According to revPBE, SiSn in P3m1 has an electronic density of states near the Fermi level (within about 0.4 eV) of 0.158 states/eV per atom.
At the DFT (PBE) level, P incorporated on the Ge sublattice (P_Ge) in Sn5Ge3 in P-43m, No. 215 (1 in 12) shows an electronic density of states near the Fermi level (within about 0.4 eV) of 0.132 states/eV per atom.
At the DFT (PBEsol) level, a neutral vacancy on the Si sublattice (V_Si) in L12 Ni3Si (32-atom cell) (remark: doubtful) shows an electronic density of states near the Fermi level (within about 0.4 eV) of 0.744 states/eV per atom and a degree of spin polarisation around EF of -14.67 %.
At the DFT-LDA level, Mg3CdPb2O8 in R-3m, No. 166 (remark: doubtful) shows an electronic density of states near the Fermi level (within about 0.4 eV) of 0.049 states/eV per atom.
At the DFT-LDA level, Hg incorporated on the Al sublattice (Hg_Al) (site 2 of 3) in TaAl5 in P6322, No. 182 (10% Hg) shows an electronic density of states near the Fermi level (within about 0.4 eV) of 0.511 states/eV per atom.
According to DFT (PBE), LaNiSi in I41md, No. 109 has an electronic density of states near the Fermi level (within about 0.4 eV) of 0.800 states/eV per atom.
At the DFT (PBEsol) level, a neutral vacancy on the N sublattice (V_N) (site 2 of 2) in Hf2NbN3 in Immm, No. 71 (30-atom cell) shows an electronic density of states near the Fermi level (within about 0.4 eV) of 0.363 states/eV per atom.
At the DFT-LDA level, a neutral vacancy on the H sublattice (V_H) (next to 6 H, 3 Hf and 1 Zr) in HfZrH4 in Imma, No. 74 (24-atom cell) shows an electronic density of states near the Fermi level (within about 0.4 eV) of 0.253 states/eV per atom.